compound, symmetry, system, functional, result
TaSi, I41md, -, HISS, density of states within about 0.2 eV of the Fermi energy 0.608 states/eV per atom; ⟨v_F⟩ 3.021 10⁵ m/s
LaNb2Ru3, P4/mmm, +1.6% biaxial strain in the (100) plane, PBEsol, density of states within about 0.2 eV of the Fermi energy 0.700 states/eV per atom; total energy per atom referenced to zero strain 9.443 meV/atom; direction-averaged in-plane stress σ_ip (positive for tension) 5.243 GPa
Ga2Al2N3As, P3m1, "biaxially strained by +3% in the (0001) plane, cell otherwise fixed", LAK, density of states within about 0.2 eV of the Fermi energy 0.075 states/eV per atom
CoNiP, P4/nmm, -, N12, density of states within about 0.2 eV of the Fermi energy 0.238 states/eV per atom; G_VRH 87.94 GPa; Hill Young's modulus E_H 235.7 GPa; elastic stiffness constant C11 334.7 GPa; elastic stiffness constant C12 192.1 GPa; elastic stiffness constant C13 173.9 GPa
MgFeO2, I41/amd, -, PBEsol, density of states within about 0.2 eV of the Fermi energy 0.403 states/eV per atom; spin polarisation in the vicinity of the Fermi level -81.62 %; G_VRH 79.74 GPa; Hill Young's modulus E_H 207.1 GPa; elastic stiffness constant C11 275.5 GPa; elastic stiffness constant C12 115.1 GPa
BeZnPbSiAs4, I-4, in the BeZnGeSiAs4 lattice, LDA, density of states within about 0.2 eV of the Fermi energy 0.031 states/eV per atom
NbMo2Ru, Ama2, -, r2SCAN, density of states within about 0.2 eV of the Fermi energy 0.942 states/eV per atom
Hf2CAs, P63/mmc, -, PBEsol, density of states within about 0.2 eV of the Fermi energy 0.575 states/eV per atom; G_VRH 96.52 GPa; Hill Young's modulus E_H 245.8 GPa; elastic stiffness constant C11 256.8 GPa; elastic stiffness constant C12 117.7 GPa; elastic stiffness constant C13 146.3 GPa